DFT results

MACE-MPA-0 (machine-learned potential) gives BaPdZn2 (space group R3m) a V/N of 25 Å³/atom.